Relaxed structures from a DFT study of Y on Zn's site in MgZnSe2 (P-4m2)

They can include metastable forms and reference structures, such as a clean host or a free molecule. Learned potentials proposed many of the starting structures, and made any amorphous part.

A periodic cell (Mg12Se24YZn11, net moment 1 μB), relaxed in HSE06 with forces of up to 0.10 eV/Å left:
48
Lattice="-4.0806 -8.1612 -5.8158 4.0806 -8.1612 5.8158 -8.1612 4.0806 5.8158" pbc="T T T"
Zn -6.338 -6.047 -2.821
Se -2.076 -12.28 -1.57
Se -2.074 -4.099 -1.559
Se -6.115 -8.14 -1.523
Se -6.261 -4.057 -1.415
Se -2.031 -8.436 -1.295
Mg -0.05 -12.167 -0.071
Mg -8.148 -8.11 0.008
Mg -4.131 -4.069 -0.024
Mg -0.029 -4.05 -0.027
Mg -12.101 -4.006 0.038
Mg -4.154 -8.188 0.092
Mg -8.407 -4.005 0.089
Se -0.353 -14.18 1.436
Se -7.843 -1.92 1.441
Se -4.1 -10.24 1.541
Se -8.119 -6.092 1.541
Se -4.066 -6.098 1.514
Se 0.02 -6.095 1.486
Se -3.978 -2.037 1.501
Se 0.014 -2.015 1.496
Se -0.014 -10.234 1.571
Y -10.223 -2.375 2.686
Zn -10.188 -6.195 2.839
Zn -6.16 -10.201 2.873
Zn -2.071 -10.24 2.941
Zn 2.028 -10.179 2.932
Zn -6.087 -6.107 2.921
Zn -2.008 -6.1 2.872
Zn -1.978 -2.03 2.909
Zn -5.925 -1.973 2.962
Se -6.158 -12.268 4.156
Se -1.986 -8.14 4.236
Se -6.125 -8.173 4.293
Se 2.116 -8.171 4.315
Se -6.102 -4.054 4.291
Se -2.027 -4.075 4.282
Se -6.113 0.052 4.322
Mg -4.027 -8.094 5.719
Mg 0.044 -8.172 5.779
Mg -4.057 -4.056 5.803
Mg -0.001 -4.095 5.809
Mg -8.067 -4.112 5.903
Se -4.157 -6.114 7.284
Se -0.092 -6.149 7.297
Se -4.101 -2.01 7.297
Zn -2.127 -6.149 8.642
Zn -6.116 -2.087 8.715

A periodic cell (Mg12Se24YZn11, charge -3), relaxed in HSE06 with forces of up to 0.14 eV/Å left:
48
Lattice="-4.0806 -8.1612 -5.8158 4.0806 -8.1612 5.8158 -8.1612 4.0806 5.8158" pbc="T T T"
Y -2.388 -6.352 -2.938
Zn -5.157 -6.113 -2.041
Se -2.141 -12.111 -1.688
Se -6.278 -8.374 -1.543
Se -2.002 -3.996 -1.486
Se -6.37 -3.959 -1.444
Se -1.945 -8.487 -1.279
Mg -0.161 -12.176 -0.186
Mg -4.152 -7.967 -0.161
Mg -4.176 -4.289 -0.157
Mg -3.982 -12.317 0.022
Mg -0.003 -4.132 0.031
Mg 0.077 -8.219 0.116
Mg -12.09 -4.117 0.11
Mg -8.435 -4.032 0.106
Se -0.461 -14.198 1.247
Se -4.115 -10.123 1.396
Se -4.128 -2.181 1.429
Se -7.995 -6.18 1.463
Se -0.145 -2.153 1.512
Se -8.083 -1.933 1.533
Se -0.017 -10.291 1.561
Se 0.048 -6.16 1.561
Se -4.014 -6.122 1.636
Zn -10.205 -5.029 2.025
Zn -6.111 -10.2 2.8
Zn -2.15 -10.228 2.87
Zn 2.014 -10.152 2.94
Zn -6.067 -6.136 2.941
Zn -2.15 -2.192 2.872
Zn -6.055 -2.001 2.898
Zn -1.973 -6.144 2.968
Zn 2.039 -6.096 3.096
Se -6.199 -12.254 4.126
Se -6.129 -8.201 4.305
Se -1.981 -8.202 4.283
Se -6.122 -4.06 4.31
Se -6.166 0.03 4.289
Se 2.083 -8.191 4.361
Se -2.021 -4.142 4.362
Mg -4.04 -8.152 5.755
Mg -4.076 -4.063 5.821
Mg -4.132 -0.038 5.817
Mg 0.031 -8.169 5.889
Se -4.176 -6.13 7.281
Se -0.01 -6.159 7.356
Se -4.156 -2.056 7.358
Zn -2.054 -6.132 8.564

A periodic cell (Mg12Se24YZn11, charge -2, net moment 1 μB), relaxed in HSE06:
48
Lattice="-4.0806 -8.1612 -5.8158 4.0806 -8.1612 5.8158 -8.1612 4.0806 5.8158" pbc="T T T"
Zn -6.101 -6.138 -2.942
Y -1.887 -6.128 -2.588
Se -6.026 -8.176 -1.555
Se -6.042 -4.093 -1.564
Se -1.947 -12.276 -1.489
Se -2.119 -8.605 -1.489
Se -2.175 -3.671 -1.456
Mg -8.111 -4.137 -0.098
Mg -4.012 -12.223 -0.021
Mg -8.059 -8.163 -0.031
Mg -4.042 -8.156 0.042
Mg -4.103 -3.946 0.147
Se -8.044 -2.075 1.287
Se -0.018 -14.296 1.446
Se -0.019 -10.027 1.392
Se -0.012 -2.223 1.385
Se -8.082 -6.132 1.489
Se -4.023 -6.105 1.531
Se -4.061 -10.213 1.556
Se 0.106 -6.101 1.708
Se -4.186 -1.99 1.693
Zn -10.226 -6.337 2.727
Zn -2.04 -2.048 2.768
Zn -6.1 -10.217 2.93
Zn -1.96 -10.189 2.881
Zn -6.063 -6.122 2.918
Zn -1.98 -6.096 2.943
Zn -7.175 -2.039 3.716
Se -6.112 -12.258 4.272
Se -6.093 -8.178 4.288
Se -1.963 -8.161 4.293
Se 2.089 -8.131 4.343
Se -1.973 -4.038 4.302
Se -6.029 -4.203 4.38
Se -6.018 0.119 4.356
Mg -8.234 -0.307 5.64
Mg -8.232 -3.751 5.659
Mg -4.025 -8.154 5.755
Mg -8.098 -8.09 5.85
Mg -3.998 -4.093 5.819
Mg -8.12 3.988 5.835
Mg 0.049 -8.262 5.887
Se -4.038 -6.14 7.319
Se 0.029 -6.113 7.295
Se -4.027 -2.039 7.328
Zn -6.167 -5.929 8.594
Zn -2 -6.135 8.702
Zn -6.017 -2.049 8.813

A periodic cell (Mg12Se24YZn11, charge +1), relaxed in DD-RSH-CAM:
48
Lattice="-4.0806 -8.1612 -5.8158 4.0806 -8.1612 5.8158 -8.1612 4.0806 5.8158" pbc="T T T"
Zn -6.227 -6.133 -2.898
Y -2.036 -6.126 -2.901
Se -2.081 -12.273 -1.53
Se -6.113 -8.149 -1.494
Se -6.082 -4.095 -1.531
Se -2.039 -8.34 -1.367
Se -2.036 -3.906 -1.374
Mg -8.127 -4.135 -0.067
Mg -8.156 -8.16 0.006
Mg -4.14 -8.195 0.084
Mg -4.133 -4.043 0.079
Se -0.172 -14.285 1.378
Se -7.975 -2.037 1.385
Se -0.005 -10.253 1.516
Se -4.097 -10.239 1.538
Se -8.148 -6.112 1.508
Se -4.075 -6.115 1.51
Se -0.005 -6.118 1.483
Se -4.04 -1.998 1.532
Se 0.014 -1.99 1.534
Zn -6.14 -10.212 2.913
Zn -2.051 -10.203 2.906
Zn -10.184 -6.206 2.876
Zn -6.109 -6.122 2.91
Zn -2.027 -6.104 2.897
Zn -2.017 -2.034 2.939
Zn -6.017 -2.027 2.964
Se -6.125 -12.244 4.317
Se -6.118 -8.165 4.303
Se -2.015 -8.152 4.268
Se 2.003 -8.135 4.282
Se -6.121 -4.082 4.311
Se -2.046 -4.08 4.304
Se -6.126 0.016 4.326
Mg -8.193 -8.121 5.729
Mg -4.044 -8.103 5.742
Mg -0.014 -8.149 5.812
Mg -4.073 -4.077 5.814
Mg -0.021 -4.083 5.815
Mg -8.098 -4.119 5.884
Mg -8.104 0.044 5.891
Se -4.096 -6.124 7.316
Se -0.056 -6.119 7.316
Se -4.08 -2.04 7.314
Zn -2.069 -6.117 8.727
Zn -6.13 -6.041 8.686
Zn -6.123 -2.042 8.688
Mg -4.119 -4.129 11.554

A periodic cell (Mg12Se24YZn11, charge -1), relaxed in DD-RSH-CAM:
48
Lattice="-4.0806 -8.1612 -5.8158 4.0806 -8.1612 5.8158 -8.1612 4.0806 5.8158" pbc="T T T"
Zn -6.112 -6.136 -2.929
Se -1.971 -12.265 -1.506
Se -6.055 -8.169 -1.531
Se -6.048 -4.099 -1.544
Se -2.121 -8.491 -1.397
Se -2.169 -3.765 -1.371
Mg -8.129 -4.157 -0.123
Mg -4.015 -12.231 -0.02
Mg -8.075 -8.16 -0.009
Mg -4.129 -8.218 0.082
Mg -4.168 -3.917 0.183
Se -8.046 -2.072 1.23
Se -0.022 -14.288 1.423
Se 0.01 -10.106 1.425
Se 0.011 -2.14 1.427
Se -8.099 -6.115 1.496
Se -3.999 -6.115 1.478
Se -4.058 -10.247 1.563
Se 0.048 -6.109 1.608
Se -4.195 -1.97 1.697
Zn -10.206 -6.269 2.787
Zn -2.055 -2.045 2.802
Zn -6.115 -10.224 2.92
Zn -1.968 -10.192 2.901
Zn -6.047 -6.133 2.88
Zn -1.989 -6.097 2.955
Y -9.993 -2.036 3.12
Zn -7.129 -2.041 3.72
Se -6.129 -12.263 4.274
Se -6.092 -8.171 4.27
Se -1.956 -8.157 4.303
Se 2.058 -8.134 4.331
Se -5.978 -4.213 4.347
Se -1.97 -4.045 4.316
Se -5.991 0.125 4.346
Mg -4.027 -8.129 5.726
Mg -8.117 -3.9 5.687
Mg -8.137 -0.164 5.678
Mg -8.105 -8.106 5.803
Mg -3.989 -4.101 5.829
Mg -8.141 4.012 5.801
Mg 0.041 -8.252 5.896
Se -4.056 -6.153 7.322
Se 0.038 -6.11 7.28
Se -4.047 -2.044 7.312
Zn -6.144 -5.983 8.646
Zn -1.994 -6.126 8.682
Zn -6.066 -2.048 8.753

A periodic cell (Mg12Se24YZn11, charge -2, net moment 1 μB), relaxed in DD-RSH-CAM:
48
Lattice="-4.0806 -8.1612 -5.8158 4.0806 -8.1612 5.8158 -8.1612 4.0806 5.8158" pbc="T T T"
Zn -6.095 -6.139 -2.946
Y -1.871 -6.122 -2.582
Se -6.047 -4.093 -1.552
Se -1.94 -12.276 -1.468
Se -2.124 -8.6 -1.495
Se -6.025 -8.177 -1.54
Se -2.188 -3.671 -1.449
Mg -8.116 -4.141 -0.102
Mg -4.011 -12.223 -0.022
Mg -8.053 -8.163 -0.026
Mg -4.04 -8.169 0.039
Mg -4.115 -3.939 0.147
Se -8.055 -2.078 1.268
Se -0.002 -14.294 1.443
Se -0.022 -10.013 1.372
Se -0.026 -2.235 1.368
Se -4.061 -10.218 1.546
Se -8.084 -6.131 1.48
Se -4.017 -6.107 1.504
Se 0.112 -6.102 1.712
Se -4.205 -1.988 1.688
Zn -10.237 -6.346 2.721
Zn -2.047 -2.049 2.777
Zn -6.101 -10.217 2.933
Zn -1.957 -10.189 2.879
Zn -6.059 -6.118 2.912
Zn -1.982 -6.096 2.944
Zn -7.111 -2.037 3.666
Se -6.117 -12.259 4.285
Se -6.094 -8.174 4.297
Se -1.968 -8.161 4.307
Se -1.974 -4.039 4.319
Se 2.089 -8.132 4.37
Se -6.024 -4.208 4.397
Se -6.015 0.128 4.383
Mg -8.241 -3.722 5.645
Mg -8.245 -0.335 5.629
Mg -4.028 -8.153 5.753
Mg -3.996 -4.095 5.825
Mg -8.117 3.986 5.847
Mg 0.04 -8.259 5.889
Mg -8.091 -8.086 5.86
Se -4.041 -6.144 7.313
Se 0.032 -6.112 7.282
Se -4.029 -2.04 7.318
Zn -6.176 -5.921 8.591
Zn -1.998 -6.139 8.703
Zn -6.012 -2.051 8.824

A periodic cell (Mg12Se24YZn11, charge -3), relaxed in DD-RSH-CAM:
48
Lattice="-4.0806 -8.1612 -5.8158 4.0806 -8.1612 5.8158 -8.1612 4.0806 5.8158" pbc="T T T"
Y -2.402 -6.367 -2.943
Zn -5.235 -6.112 -2.089
Se -2.143 -12.095 -1.68
Se -6.284 -8.385 -1.527
Se -1.998 -3.992 -1.471
Se -6.383 -3.942 -1.415
Se -1.932 -8.482 -1.255
Mg -0.164 -12.158 -0.193
Mg -4.147 -7.953 -0.172
Mg -4.176 -4.307 -0.166
Mg -3.98 -12.311 0.025
Mg 0.003 -4.141 0.027
Mg -12.079 -4.108 0.118
Mg -8.456 -4.023 0.119
Se -0.473 -14.18 1.216
Se -4.112 -10.115 1.376
Se -7.989 -6.183 1.441
Se -4.125 -2.189 1.4
Se -0.161 -2.159 1.485
Se -8.082 -1.921 1.523
Se -0.01 -10.29 1.558
Se 0.05 -6.163 1.552
Se -4.017 -6.124 1.633
Zn -10.208 -5.101 2.071
Zn -6.108 -10.197 2.796
Zn -2.15 -10.225 2.866
Zn 2.029 -10.147 2.945
Zn -6.074 -6.137 2.946
Zn -2.155 -2.198 2.871
Zn -6.047 -2.004 2.893
Zn -1.974 -6.143 2.969
Zn 2.039 -6.091 3.094
Se -6.198 -12.253 4.131
Se -6.131 -8.202 4.316
Se -1.98 -8.2 4.3
Se -6.117 -4.06 4.323
Se -6.16 0.028 4.298
Se 2.089 -8.184 4.386
Se -2.021 -4.144 4.383
Mg -4.041 -8.146 5.751
Mg -4.075 -4.06 5.822
Mg -4.137 -0.046 5.821
Mg 0.034 -8.17 5.892
Mg -8.072 -4.142 5.94
Se 0.02 -6.157 7.348
Se -4.16 -6.125 7.265
Se -4.159 -2.059 7.35
Zn -2.035 -6.134 8.567

A periodic cell (Mg12Se24YZn11, net moment 1 μB), relaxed in DD-RSH-CAM with forces of up to 0.22 eV/Å left:
48
Lattice="-4.0806 -8.1612 -5.8158 4.0806 -8.1612 5.8158 -8.1612 4.0806 5.8158" pbc="T T T"
Zn -6.326 -6.047 -2.829
Se -2.075 -12.273 -1.554
Se -6.114 -8.141 -1.516
Se -2.075 -4.102 -1.521
Se -6.26 -4.059 -1.405
Se -2.033 -8.408 -1.304
Mg -8.151 -8.112 -0.004
Mg -4.142 -4.073 -0.013
Mg -0.021 -4.066 -0.018
Mg -12.087 -4.028 0.048
Mg -4.149 -8.185 0.081
Mg -8.408 -4.022 0.091
Se -0.328 -14.179 1.419
Se -7.872 -1.921 1.413
Se -4.099 -10.234 1.525
Se -8.12 -6.103 1.524
Se -4.067 -6.103 1.505
Se 0.031 -6.104 1.484
Se -3.997 -2.037 1.49
Se 0.005 -2.033 1.484
Se -0.011 -10.233 1.566
Y -10.204 -2.35 2.699
Zn -10.194 -6.187 2.833
Zn -6.158 -10.195 2.87
Zn -2.075 -10.237 2.946
Zn 2.035 -10.188 2.935
Zn -6.091 -6.108 2.921
Zn -2.005 -6.096 2.872
Zn -1.994 -2.034 2.907
Zn -5.953 -1.984 2.957
Se -6.153 -12.266 4.165
Se -6.124 -8.17 4.306
Se 2.13 -8.178 4.336
Se -1.979 -8.135 4.25
Se -6.118 -4.055 4.306
Se -2.036 -4.073 4.298
Se -6.119 0.049 4.327
Mg -8.209 -8.076 5.744
Mg -4.023 -8.083 5.713
Mg 0.053 -8.173 5.778
Mg -4.069 -4.052 5.802
Mg -0.003 -4.088 5.804
Mg -8.084 -4.115 5.906
Se -4.153 -6.109 7.27
Se -0.082 -6.144 7.276
Se -4.1 -2.006 7.282
Zn -2.116 -6.149 8.638
Zn -6.104 -2.09 8.729

A periodic cell (Mg12Se24YZn11, net moment 1 μB), relaxed in DD-RSH-CAM with forces of up to 0.23 eV/Å left:
48
Lattice="-4.0806 -8.1612 -5.8158 4.0806 -8.1612 5.8158 -8.1612 4.0806 5.8158" pbc="T T T"
Mg -4.081 -8.191 -5.771
Zn -2.094 -10.351 -2.975
Zn -6.132 -6.125 -2.925
Se -6.089 -4.074 -1.561
Se -6.138 -8.154 -1.505
Se -2.024 -12.258 -1.446
Se -2.172 -8.447 -1.412
Se -2.163 -3.76 -1.415
Mg -8.135 -4.16 -0.102
Mg -0.065 -4.233 -0.065
Mg -4.088 -12.239 0.018
Mg 0.009 -12.185 0.038
Mg -4.177 -8.207 0.091
Mg -4.173 -4.014 0.093
Se -7.923 -2.053 1.288
Se -0.016 -10.066 1.419
Se -0.009 -2.132 1.446
Se 0.006 -14.272 1.514
Se -8.168 -6.118 1.507
Se -4.073 -6.111 1.509
Se -4.113 -10.236 1.573
Se 0.016 -6.091 1.632
Se -4.059 -1.99 1.576
Zn 1.972 -10.018 2.832
Zn -6.157 -10.227 2.939
Zn -2.006 -10.168 2.873
Zn -6.125 -6.135 2.909
Zn -2.045 -6.074 2.949
Zn -1.985 -2.033 2.911
Zn 2.069 -6.104 2.974
Zn -6.08 -2.035 2.984
Y -9.904 -2.041 3.108
Se -6.152 -12.259 4.325
Se -6.141 -8.168 4.311
Se -2.011 -8.138 4.287
Se -6.116 -4.106 4.311
Se -2.049 -4.046 4.347
Se -6.139 0.026 4.321
Se 2.049 -8.114 4.362
Mg -4.059 -8.097 5.732
Mg -8.219 -3.85 5.72
Mg -0.006 -8.158 5.835
Mg -4.093 -4.076 5.834
Mg -4.099 -0.002 5.821
Se -4.103 -6.128 7.322
Se -0.021 -6.114 7.332
Se -4.096 -2.036 7.332
Zn -2.059 -6.12 8.725
